First-principles data

Crystal & Symmetry & System & Theory & Remark & Result \\
\hline
titanium tantalum silicide TiTaSi4 & Amm2 & (010) slab, 7.1 Å film & PBE & - & WF 4.6 eV \\
InGa3TeSe3 & P3m1 & neutral Te-on-In antisite, under -0.75% of biaxial strain in the (0001) plane (on the ordered crystal's own axes), 32-atom cell & PBE & doubtful: the moment doesn't fit the electron count, so bands are partly filled on this k-mesh & net spin magnetic moment per cell 0.777 Bohr magnetons; highest spin magnetic moment among all atomic sites 0.153 Bohr magnetons \\
barium phosphide Ba3P4 & Cc & neutral barium-site vacancy (V_Ba) (site 2 of 2), 28-atom cell & PBE & doubtful: the moment doesn't fit the electron count, so bands are partly filled on this k-mesh & net spin magnetic moment per cell 1.466 Bohr magnetons; highest spin magnetic moment among all atomic sites 0.076 Bohr magnetons \\
NaSbTeSe & P2/m & - & r2SCAN & - & ω_max(Γ) of the simulation cell 188.5 cm^-1 \\
MoP & P63/mmc & (10-10) surface, 8.3 Å film & PBEsol & - & mean density of states in a window of roughly ±0.2 eV centred on EF 0.666 states/eV per atom \\
LaH2F & P6/mmm & - & PET-OMat-S (machine-learned potential) & - & V/N 18 A^3/atom \\
Cs2SiAsP & Ima2 & - & MACE-MPA-0 (machine-learned potential) & - & shear sound speed (polycrystalline) 1.266 km/s; elastic Debye temperature θD 130.8 K \\
NbSF2 & P4/mmm & - & PBEsol & - & lattice parameter a 4.052 Å; c lattice constant 4.679 Å \\